{"compound": "amorphous InGaZnO4 of low density (5.24 g/cm³)", "system": "In atom (bonded to 5 O; 2.72 Å from the defect) at an O vacancy holding two H (charge +2; as one H on metal and a hydroxyl; the missing O was bonded to 2 In and 2 Zn; nearest metals Zn at 1.9 Å, Zn at 2.0 Å, In at 2.3 Å, In at 2.7 Å and Ga at 3.5 Å)", "method": "LAK on r2SCAN geometries", "remark": "such values missed their lab check, which had only other elements; a learned potential made the glass", "quadrupole coupling C_Q of ¹¹⁵In [MHz]": 249}